* antiperovskite Ti3InC [Pm-3m]: r2SCAN ħω_p (intraband, unscreened) 2.85 eV, first (lowest) plasmon energy 15.04 eV, solar absorptance α_s (opaque) 50 %, visible light transmittance of a 10 nm film 20 %, interband ε_2 averaged over 800–2500 nm 21
* Hf1 Ni2 Sn2 Ti1 [Pm]: r2SCAN V/N 18.0 Å³/atom
* Ag2 Co1 Sc8 [C2/m]: r2SCAN site-resolved magnetic moment (Co) 1.22 μ_B
* Ag1 Cr1 O4 [P2_1/c]: r2SCAN+rVV10 hole eff. mass (4° from a) 2.5 m_e, hole effective mass at 4° from the c* axis 11 m_e, effective hole mass parallel to b 21 m_e